Q: What does r²SCAN + T-matrix and Boltzmann transport give for interstitial Ar in C in Fd-3m (neutral, 1e20 defects/cm³) (remark: this method missed its lab check)?
A: The relative reduction in κ_ph (300 K) is 75 % and the excess thermal resistivity at 300 K is 1.3 m K/kW.

Q: What does r²SCAN + T-matrix and Boltzmann transport give for a Sc dopant on a C site in 4H-SiC in P6₃mc (4H, Sc displaced from the h C lattice site like an interstitial adjacent to a vacancy, +3 charge state, 2 unpaired electrons, no free-carrier scattering, defect density 1×10²⁰ /cm³, directional average) (remark: this method missed its lab check on dopants that give free carriers; the defect's scattering is probably a little low; leaves out scattering by the defect's spin or reorientation)?
A: The relative reduction in κ_ph (300 K) is 67 % and the excess thermal resistivity at 300 K is 4.8 m K/kW.

Task: estimate the PBEsol (partly with r²SCAN force constants) + T-matrix and Boltzmann transport result for a Ba dopant on a Zn site in zincite (ZnO) (charge state 0, defect concentration 1×10²⁰ cm⁻³, orientational average) (remark: the same calculation in r2SCAN missed its lab check; may not be converged in the phonon mesh).
Answer: relative reduction in κ_ph (300 K) 46 % and excess thermal resistivity at 300 K 18 m K/kW

Task: estimate the PBEsol (partly with r²SCAN force constants) + T-matrix and Boltzmann transport result for a La dopant on a Ga site in alpha-Ga₂O₃ in R-3c (charge state 0, optimized geometry with off-center La, 1E20 defects/cc, directional average) (remark: the same calculation in r2SCAN missed its lab check; the change in the bonds probably reaches beyond the atoms calculated).
Answer: relative reduction in κ_ph (300 K) 18 % and excess thermal resistivity at 300 K 14 m K/kW

Task: estimate the HSE06 (partly with r²SCAN force constants) + T-matrix and Boltzmann transport result for an interstitial Cu atom in Si-I (charge 0, 1 unpaired e⁻, defect conc. 1E20/cm³) (remark: the same calculation in r2SCAN missed its lab check; leaves out scattering by the defect's spin or reorientation).
Answer: relative reduction in κ_ph (300 K) 52 % and excess thermal resistivity at 300 K 6.1 m K/kW

Q: What does r²SCAN + T-matrix and Boltzmann transport give for Hf on Si's site in beta-Si3N4 in P63/m (charge -2, no free-carrier scattering, 1e20 defects/cm³, averaged over directions) (remark: this method missed its lab check on dopants that give free carriers; the defect's scattering is probably a little low; this method makes the pure crystal's conductivity far too high; a defect's relative effect may be much too large)?
A: The relative reduction in κ_ph (300 K) is 77 %.

Task: estimate the r²SCAN + T-matrix and Boltzmann transport result for an interstitial B atom in zinc-blende InAs in F-43m (+1 charge state, 1 × 10²⁰ defects per cm³, excluding phonon scattering by free carriers) (remark: this method missed its lab check on dopants that give free carriers; the defect's scattering is probably a little low; the host's gap nearly or wholly closes in this functional).
Answer: relative reduction in κ_ph (300 K) 57 % and excess thermal resistivity at 300 K 55 m K/kW

Task: estimate the HSE06 (partly with r²SCAN force constants) + T-matrix and Boltzmann transport result for an interstitial H atom in zinc-blende ZnSe in F-43m (+1 charge state, 1 × 10²⁰ defects per cm³, excluding phonon scattering by free carriers) (remark: the same calculation in r2SCAN missed its lab check on dopants that give free carriers; the defect's scattering is probably a little low; rough, as an atom is too loosely held to be harmonic).
Answer: relative reduction in κ_ph (300 K) 44 % and excess thermal resistivity at 300 K 44 m K/kW